{"compound": "La4PtAu3Ge8", "space_group": "Cm", "method": "PBEsol", "energy relative to the composition-weighted average of LaPtGe2 and LaAuGe2 in their Cmcm forms [meV/atom]": -3.757}
{"compound": "AuPt3La4Ge8", "space_group": "Cm, #8", "method": "r2SCAN", "energy relative to the composition-weighted average of LaPtGe2 and LaAuGe2 in their Cmcm forms [meV/atom]": -3.134}